SG4 run on monoclinic TlNaSe2S (#8) (remark: without LO-TO splitting) finished: highest optical phonon frequency at Γ = 317 1/cm
DFT (r2SCAN) run on rhombohedral Be3HgS3Se (#160) finished: average volume per atom = 18 A^3/atom
DFT-PBEsol run on monoclinic ordered PbSe0.8Te0.2 (#12), uniaxial strain ∥ [001]: -0.75% finished: min. optical phonon freq. at Γ (imag. as negative) = 37.43 1/cm
hybrid DFT (HSE06) run on Cu2In (Cmcm), at 4 GPa (remark: without LO-TO splitting) finished: highest optical phonon frequency at Γ = 212 1/cm
DFT-PBEsol run on tetragonal InZrSc (#107) finished: min. optical phonon freq. at Γ (imag. as negative) = 128.3 1/cm
AM05 run on cubic MoVW2 (#225) finished: average volume per atom = 15 A^3/atom
MN15 run on chalcopyrite Ga0.5Al0.5N finished: calculated E_g^dir = 5.970 eV
rVV10 run on tetragonal Li4NI (#129) finished: m_h* (harmonic average over directions) = 1.052 m0
DFT-PBEsol run on tetragonal AuIr2Ca3 (#123) (remark: doubtful) finished: near-Fermi-level density of states (DOS, window half-width ≈ 0.2 eV) = 0.338 states/eV per atom
DFT (r2SCAN) run on trigonal GaIn2AsSb2 (#156), +1.5% biaxial strain parallel to (0001), zero out-of-plane strain (remark: without LO-TO splitting) finished: highest optical phonon frequency at Γ = 212 1/cm
hybrid DFT (HSE06) run on tetragonal ZnSc2GeN4 (#82) finished: min. optical phonon freq. at Γ (imag. as negative) = 181.4 1/cm
hybrid DFT (HSE06) run on tetragonal ZnIrCu2 (#123) (remark: without LO-TO splitting) finished: highest optical phonon frequency at Γ = 233 1/cm
DFT (r2SCAN) run on orthorhombic PtCs2F2Br2 (#25) finished: average volume per atom = 32 A^3/atom
DFT (r2SCAN) run on rhombohedral ordered Zr0.5Ti0.5Sb (#166) finished: near-Fermi-level density of states (DOS, window half-width ≈ 0.2 eV) = 0.834 states/eV per atom, ⟨v_F⟩ = 3.480 10⁵ m/s, ħω_p (directional average) = 3.907 eV, basal-plane Drude plasma energy ħω_p = 3.860 eV, c-axis unscreened plasma energy = 4.000 eV, ρ_0λ averaged over transport directions = 13.99 10⁻¹⁶ Ω m²
LC-ωPBE run on rhombohedral AlYLa2O6 (#148) finished: calculated bandgap energy = 11.8 eV
r2SCAN+SOC run on monoclinic Al4WTi3 (#12) finished: ΔH_f = -0.4 eV per atom
r2SCAN+D3(BJ) run on In3GaSe3S (R3m) finished: calculated E_g^dir = 0.920 eV
hybrid DFT (HSE06) run on AlSc4InN6 (P3m1) finished: calculated E_g^dir = 2.321 eV
DFT (r2SCAN) run on tetragonal ZnBAlS4 (#82) finished: m_h* (harmonic average over directions) = 1.186 m0
DFT-PBEsol run on In4BiSb2Se (I-42m) (remark: without LO-TO splitting) finished: highest optical phonon frequency at Γ = 166 1/cm
DFT (r2SCAN) run on rhombohedral ordered Mg0.2Zn0.8Se0.4Te0.6 (#160) finished: ΔH_f = -0.8 eV per atom
DFT (r2SCAN) run on orthorhombic ordered In0.6Ga0.4As0.2P0.8 (#44) (remark: without LO-TO splitting) finished: highest optical phonon frequency at Γ = 354 1/cm
HSE06+D3(BJ) run on SnBiTe3 (R-3) (remark: without LO-TO splitting) finished: highest optical phonon frequency at Γ = 220 1/cm
MACE-MPA-0 (machine-learned potential) run on orthorhombic HgMg2STe2 (#44) finished: average volume per atom = 32 A^3/atom